Computed values

At the SevenNet-0 (machine-learned potential) level, Cu2ZnIn2Se4S [Cm] shows a transverse speed of sound in a polycrystal of 1.790 km/s and an elastic Debye temperature of 206.8 K.
At the PBEsol level, YIn2Ga2N5 [Imm2] shows a transverse speed of sound in a polycrystal of 2.684 km/s and an elastic Debye temperature of 371.9 K.
At the HSE06 level, cubic ZnPtAuHf [#216] shows a transverse speed of sound in a polycrystal of 1.048 km/s and an elastic Debye temperature of 138.2 K.
According to PET-MAD-S 1.6 (machine-learned potential), monoclinic Ta4P4TeSe3 [#5] has a transverse speed of sound in a polycrystal of 2.798 km/s and an elastic Debye temperature of 352.3 K.
According to r2SCAN, monoclinic W2InScN6 [#6] has a transverse speed of sound in a polycrystal of 2.651 km/s and an elastic Debye temperature of 365.2 K.
At the PBEsol level, Ag4ZrTe3S [Cm] shows a transverse speed of sound in a polycrystal of 1.662 km/s and an elastic Debye temperature of 184.8 K.
According to HSE06, orthorhombic Ru3Ta2Nb [#65] has a transverse speed of sound in a polycrystal of 2.774 km/s and an elastic Debye temperature of 368.2 K.
At the MACE-MPA-0 (machine-learned potential) level, orthorhombic Co10SiGe [#44] shows a transverse speed of sound in a polycrystal of 2.900 km/s and an elastic Debye temperature of 436.1 K.